DFT results

Calculations on amorphous Ta70La30 oxide with r²SCAN with HSE06's shift (remark: a learned potential made the glass) yield a calculated Tauc gap energy E<sub>T</sub> of 4.89 eV and a refractive index at 633 nm of 2.092.